Simulation summary

Compound & Symmetry & Case & Theory & Remark & Result \\
\hline
monoclinic ZrO$_2$, space group P21/c, doped with europium (6.25% of cation sites) and containing 1.56% compensating oxygen vacancies & - & cell and ions relaxed to zero stress, single Zr$_{30}$Eu$_2$O$_{63}$ SQS cell & GGA-PBEsol & not checked against measurements & shortest axis of the pseudocubic unit cell 5.170 Å; intermediate pseudocubic lattice parameter 5.219 Å; longest pseudocubic lattice constant 5.330 Å \\
Ag_Ti in TiSi$_2$(131) (C54 phase, Si/Ti termination, site depth 2.8 Å) & - & unit cell with a < b < c & r2SCAN+rVV10 on rescaled rev-vdW-DF2 geometries & the same calculation in rev-vdW-DF2 missed its lab check on pure metals & E$_f$(Ag_Ti) with respect to solid Ag and Ti 3.54 eV; segregation energy relative to the equivalent site 4.6 Å below the surface (negative if this site is favored) 0.26 eV \\
amorphous In-Zn oxide (In:Zn = 5:1) & - & O atom (neighbours Zn at 1.93 Å (which has 4 O), In at 2.05 Å (5 O), In at 2.13 Å (6 O)), defect-free, quenched sample 5, 1 eV broadening, energy scale calibrated to ZnO's measured peak & LAK with a full core hole on r2SCAN geometries & such values missed their lab check; a learned potential made the glass & photon energy at which the O K-edge absorption cross section first reaches 0.25 Mb 531.33 eV; O K-edge XAS centroid (528–548 eV) 537.95 eV; location of the 1st of 3 maxima in the O K-edge absorption cross-section 534.5 eV; energy of the 2nd of 3 maxima in the oxygen K-edge X-ray absorption spectrum 537.6 eV; photon energy at the 3rd of 3 O K-edge absorption maxima 539.6 eV \\
tetragonal (P42/nmc) phase of HfO$_2$ doped with Pr on 12.5% of cation sites, with 3.12% of the O sites vacant for charge compensation & - & cell and ions relaxed to zero stress, single Hf$_{28}$Pr$_4$O$_{62}$ SQS cell & r2SCAN+rVV10 & this method missed its lab check; the polar phase is strongly distorted; the tetragonal cell is distorted, and is tetragonal only on average & total energy relative to the ferroelectric orthorhombic phase (Pca21) -10.7 meV per formula unit \\
As$_2$GaIn & - & Ga primary knock-on atom (PKA), CuAu-ordered zinc blende, PKA bonded to 4 As, 144-atom supercell, 0 K, recoil along [0.33 -1 -0.5], 25° from the nearest bond direction, impact parameter 1.0 Å to the As atom 2.3 Å ahead, single trajectory at E$_{PKA}$ = 11.9 eV & r2SCAN molecular dynamics & - & recoil atom displacement after 654.13 fs 1.58 Å; recoil atom displacement after 976.63 fs 2.07 Å \\
ZnSe (F-43m) with N on 6.25% of the Se sites (1.4×10²¹ cm⁻³) & - & periodic array of neutral dopants, at the undoped r2SCAN lattice, no spin-orbit coupling & r²SCAN & not checked against measurements & energy of the VBM above the Fermi level for the undoped host at the same hole concentration, assuming rigid bands 0.225 eV; density of states at the Fermi energy for a rigid-band model of the pristine host with equal hole density 9.5e+21 per eV per cm³ \\
reaction AlH3(N(CH3)3)* → AlH3* + N(CH3)3* on Al-terminated Al3Ti(110) precovered with 15.0 F per nm² & - & periodic surface cell of 1.4 square nanometres & harmonic transition-state theory on optB88-vdW//rev-vdW-DF2 & the same calculation in rev-vdW-DF2 missed its lab check on clean surfaces' barriers; the surface itself rearranges; the layer rearranges into a lower form than its reference; an adsorbed state may be short-lived; it may split as it lands; counts from the reactant's rearranged layer; may include a further rebuilding of the surface; may be too fast, as any rise to the separated fragments isn't counted & log10 of the forward rate constant in s⁻¹ at 200 °C -2.1; log10 of the forward rate constant in s⁻¹ at 300 °C 0.4; log10 of the forward rate constant in s⁻¹ at 400 °C 2.2 \\
gas-phase dissociation Zn(allyl)2⁻ → Zn(allyl) + allyl⁻ & - & - & ωB97M-V//ωB97X-D3(BJ) & not checked against measurements & energy change on dissociation at 0 K 1.89 eV \\
amorphous Si2N2O with 1.7 NH2, 3.4 OH and 3.4 NH per nm² & - & C atom (bonded to 3 H and C) of intact adsorbed butanal, coverage 0.85 per nm² & r2SCAN ΔSCF on r2SCAN+rVV10 geometries & its lab check passed, but had no case like this; one small patch, and a learned potential made the glass; the surface is metastable, as it has a lower form & C 1s BE (vs. E$_{vac}$ of the adsorbate-free surface, one-point calibration to experiment) 289.93 eV \\
the reaction Ru(chd)(CO)* → Ru(CO)* + chd* on Ru(0001) & - & chd: 1,3-cyclohexadiene & harmonic transition-state theory on r2SCAN+rVV10//rev-vdW-DF2 & the same calculation in rev-vdW-DF2 missed its lab check on barriers; an adsorbate's ring lies on the surface, and has nearly left its metal; close to its periodic image, so may depend on the cell's size; DFT didn't follow the whole path & log10 of the forward rate constant in s⁻¹ at 200 °C 3.9; log10 of the forward rate constant in s⁻¹ at 300 °C 5.5; log10 of the forward rate constant in s⁻¹ at 400 °C 6.6 \\
an extra Cl atom in amorphous Ta75Si25 & - & mean over cells, without zero-point energy & RPBE on rescaled r2SCAN geometries & not checked against measurements; a most stable site has a host atom moved to another place, and a lower one may have been missed; the glass itself settled at a site, which makes this unsure; for H in metallic glasses such barriers are mostly above the measured ones; a learned potential made the glass & diffusion energy barrier 2.18 eV \\
hydroxylated (0001) slab of wurtzite ZnO (bridging OH: 5.6 nm⁻²) & - & O atom (in C2H7O3Sn; bonded to C and Sn, and to Zn of the surface) of the adsorbed product of the step O-Sn(OMe)3* + H2O → O-Sn(OH)(OMe)2* + MeOH (earlier: Sn(OMe)4 monomer binds at O-H and loses OMe as MeOH), adsorbed at an areal density of 0.92/nm² & HSE06 ΔSCF on r2SCAN+rVV10 geometries & its lab check passed, but had no case like this; the slab has an unscreened polarization field; the slab's own field lowers the top's lines by roughly 0.2 eV against the substrate's; the product may have lower forms & O 1s BE (vs. E$_{vac}$ of the adsorbate-free surface, one-point calibration to experiment) 534.88 eV; O 1s BE shift from the substrate signal 1.77 eV \\
bare Si0.5Ge0.5(100), with buckled dimers (p(2×2)) & - & one impact of a neutral 50 eV Ar atom, incident along the normal, on a line that passes 0.68 Å from Ge 4.4 Å below the top and 1.25 Å from Si 5.8 Å below the top, slab at 0 K, depths below the host's highest atom, negative above it & r2SCAN molecular dynamics & one trajectory, not a mean & distance between the projectile and the closest atom at time 0.8 fs 3.80 Å; distance between the projectile and the closest atom at time 5 fs 3.30 Å; distance between the projectile and the closest atom at time 9.2 fs 2.86 Å; distance between the projectile and the closest atom at time 13.4 fs 2.52 Å; distance between the projectile and the closest atom at time 17.7 fs 2.32 Å; distance between the projectile and the closest atom at time 22 fs 2.33 Å \\
gas-phase dissociative ionization e⁻ + LaCl2(OEt) → LaCl(OEt)⁺ + Cl + 2 e⁻ & - & - & r2SCAN-D4//ωB97X-D3(BJ) & not checked against measurements & E$_{th}$ (thermochemical, 0 K) 10.51 eV \\
monoclinic hafnia & P2$_1$/c & substitutional silicon impurity at the hafnium site neighboring a substitutional tungsten impurity at the hafnium site, charge +1, spin 1/2, about C1 symmetry, nucleus: Si with 4 O at 1.64 to 1.71 Å, part of the defect, 3.82 Å from the atom with the most spin & HSE & the isotropic part lacks core polarization & smallest-magnitude principal value of the ²⁹Si hyperfine tensor -0.20 MHz; ²⁹Si hyperfine parameter A$_2$ (principal values ordered by magnitude) -0.21 MHz; largest-magnitude principal value of the ²⁹Si hyperfine tensor -1.08 MHz \\
SiO$_2$/Si(110) interface & - & Si dangling bond (backed by three Si, a centre of the Pb family) near the interface, 0.9 Å into the Si from interface 1, total charge 0, reaction: Si• + HF → Si-F + H & RPBE & one path at one site in one model; not checked against measurements & reaction energy referenced to isolated reactants, with the products fully separated 0.54 eV \\
shorted thin-film capacitor of wurtzite-structured Al$_{0.67}$Sc$_{0.33}$N(0001) with Ti-terminated TiN(111) as top and bottom electrodes & - & 8 cation planes thick, ordered alloy with zigzag chains of the rarer cation, rock-salt TiN strained to fit the film, abrupt single-domain model, with Pt in place of the metal of the electrode's first plane at its top interface & PBEsol on r2SCAN+rVV10 geometries & not checked against measurements; the electrode is strained by up to 5.6%; an electrode reconstructed & up-minus-down polarization difference in n-type SBH, averaged over both electrodes -0.16 eV; energy difference between polarization states (up minus down) -1.88 J/m2 \\
amorphous oxide of Ga and Zn in the atomic ratio 5:1 & - & O atom (neighbours Ga at 1.85 Å (which has 4 O), Ga at 1.86 Å (5 O), Zn at 2.01 Å (5 O)), lower-energy rearrangement of defect-free quenched sample 1, with a broadening of 1 eV, photon energies calibrated to the peak measured for ZnO & r2SCAN with half a core hole & not checked against measurements; a learned potential made the glass & absolute height of the 1st of 3 peaks in the oxygen K-edge absorption spectrum 1.03 Mb; O K-edge absorption cross section at the 2nd of 3 peaks 1.26 Mb; O K-edge XANES intensity at the top of peak 3 of 3 (as a cross section) 0.58 Mb \\
Ge dangling bond back-bonded to three Ge atoms near the GeO$_2$/Ge(111) interface & - & 1.0 Å into the Ge from interface 1, total charge 0, reaction: Ge• + H2 → Ge-H + H & HISS & one path at one site in one model; the released atom ends up bonded, not free; may include a change elsewhere in the stack; the reactants have a lower arrangement; not checked against measurements & formation energy of the initial state from the neutral dangling bond and gas-phase H$_2$ 0.41 eV \\
pristine Co(0001) & - & ordered monolayer of the phosphonic acid C7H9O3P (R-PO(OH)2 → RPO3H* + ½ H2, R = benzyl), surface density 4.76 molecules per nm², 2 in each cell & BEEF-vdW on rev-vdW-DF2 geometries & not checked against measurements; uncertain by about 0.2 μB & change in spin moment of the ferromagnetic slab upon adsorption -0.1 μB per molecule \\
a-HfO$_2$/ML-WSe$_2$ & - & Hf atom (bonded to 6 O at 1.97 to 2.48 Å; 4.8 Å from the defect's centre; 3.5 Å into the amorphous HfO2 from the interface) at an O vacancy with added H (charge +3; 0.9 Å into the amorphous HfO2 from the interface) in a stack & PBEsol ΔSCF on HSE06+D3(BJ) geometries & atoms' shifts narrowly missed their lab check; one small model of the interface; includes a wider rearrangement of the stack; an unsure alignment; atoms move off their sites; the passivant doesn't stay bonded at the defect; a final state kept from drawing electrons into an empty level; the frozen core made Hf's shifts 21% too large in test molecules & Hf 4f chemical shift from the average binding energy in the bulk-like region of the amorphous HfO$_2$ in the absence of the defect 0.45 eV; initial-state contribution to the Hf 4f core-level shift relative to the mean line position inside defect-free amorphous HfO$_2$ 0.46 eV; Hf 4f CLS, screening part (ref. mean line inside defect-free a-HfO$_2$) -0.01 eV \\
molybdenum disilicide & I4/mmm & vacancy-mediated migration of cobalt, on the Mo sublattice, in a pair with one Mo vacancy & r²SCAN & - & cobalt Bader net charge in the minimum-energy state -0.04 e; m_Co, lowest-energy state 1.38 μ_B; ground-state relaxation volume -6.1 Å³; d$_{min}$(Co-Si) in the lowest-energy configuration 2.55 Å; d$_{min}$(Co-Mo) in the lowest-energy configuration 3.16 Å \\
ditantalum nitride & P$\bar{3}$m1 & unsupported (0001) film with a thickness of 2.45 nm, made, atomic layers: 15, termination: Ta on N (both surfaces), as-cut outer layer spacing: 1.26 Å & PBEsol + non-self-consistent spin-orbit coupling on rescaled r2SCAN geometries & - & N(E$_F$) 0.345 states/(eV atom) \\
amorphous oxide of Ga and Zn in the atomic ratio 1:2 & - & O atom (bonded to 1 Ga and 2 Zn; 2.43 Å from the defect) at an O vacancy (charge +2; the missing O was bonded to 1 Ga and 2 Zn; nearest metals Zn at 2.1 Å, Zn at 2.1 Å, Ga at 2.5 Å, Zn at 2.9 Å and Zn at 3.3 Å) & HSE06 on r2SCAN geometries & such values missed their lab check; a learned potential made the glass; includes a lasting rearrangement of the glass & ¹⁷O NMR quadrupolar coupling parameter C_Q 5.02 MHz \\
4H-silicon carbide & - & substitutional gold impurity at the silicon site, 4H polytype, charge 0, spin 3/2, on the hexagonal site of Si, about C3v symmetry, nucleus: C with 3 Si at 1.85 to 1.86 Å and 1 Au at 2.12 Å, 2.12 Å from the atom with the most spin, mean of 3 alike & HSE & - & ¹³C hyperfine tensor eigenvalue with the smallest absolute value 1.00 MHz; principal ¹³C hyperfine coupling constant of intermediate magnitude 1.31 MHz; A(¹³C) principal value (largest in magnitude) 33.8 MHz; core spin-polarisation contribution to the ¹³C Fermi contact term -15.0 MHz \\
gas-phase reaction HfCp2Cl2 + Si(NH2)4 → Hf(NH2)CpCl2 + Si(NH2)3(cyclo[CHCHCHCHCH]) & - & second reactant: a molecular model of an amino group; surface modeled: silicon nitride & ωB97X-D3(BJ) & - & length of the first reactant's hafnium–carbon bond undergoing reaction 2.48 Å; Mayer bond index for the Hf-C bond that reacts in the first reactant 1.80; atomic charge of Hf in the first reactant from Hirshfeld population analysis 0.51 e; length of the silicon–nitrogen bond that reacts in the second reactant 1.72 Å; Si-N Mayer BO (reacting bond, reactant 2) 1.18; Si Hirshfeld charge (reactant 2) 0.46 e \\
bare NiAl(110) & - & ordered monolayer of the thiol C10H5F17S (R-SH → RS* + ½ H2, R = 1H,1H,2H,2H-perfluorodecyl), 2.47 molecules per nm², 2 per cell & optB88-vdW on rev-vdW-DF2 geometries & not checked against measurements & reaction energy per molecule relative to the uncoated surface and gas-phase molecules (negative = favorable) -2.14 eV \\
MgSe$_2$Zn & P$\bar{4}$m2 & substitutional platinum impurity at the zinc site, chemically ordered alloy & r2SCAN+rVV10 & the spin is unsure & local magnetic moment on the Pt atom in charge state -1, within its PAW sphere 0.52 μ_B \\
reaction Al(EtCp)(CH3)* → Al(CH3)* + (EtCp)* on Al-terminated Ni2Al3(10-11) & - & - & harmonic transition-state theory on RPBE//rev-vdW-DF2 & - & log10(k$_{rev}$/s⁻¹) at 300 °C, per site at unit coverages 2.2 \\
antipolar orthorhombic (Pbca) Hf0.5Zr0.5O2 with Tm on 12.5% of the cation sites and compensating vacancies on 3.12% of the O sites & - & stress-free, one quasi-random Hf14Zr14Tm4O62 cell & r2SCAN+rVV10 & - & ECN of Tm 6.7; mean Tm bond length 2.265 Å; ECN of Hf 6.6; mean Hf bond length 2.124 Å; ECN of Zr 6.6; mean Zr bond length 2.142 Å \\
third transition state in the aqueous cleavage of the Si-O bond of Si(OH)2-O in the ring Si(OH)2O(SiH2O)4 (a cluster model of SiO2) by two HF & - & 3 further explicit waters, etchant at 1 mol/L, its parts already together, associative path; at this point: Si-O breaks & ωB97M-V/SMD//B3LYP-D4 & a structure keeps a stray imaginary mode & WBI(Si–O_leaving) 0.23; net atomic charge of the silicon centre from intrinsic atomic orbitals 1.94 e; charge of the departing O atom in the intrinsic atomic orbital basis -0.86 e \\
monoclinic ZrO$_2$(001) hydroxylated with 7.5 bridging OH/nm² & - & recoil ejection of H from the surface, PKA: outermost H with 1 H–O bond to the surface, direction: outward normal, cell: 1.07 nm², temperature: 0 K & r²SCAN & - & bond length d_H–O to the substrate before the impulse 0.96 Å; pre-recoil Bader charge Q$_B$ of the H that receives the kick 0.65 e; pre-recoil average Bader net charge of the oxygen atoms bonded to it -1.32 e \\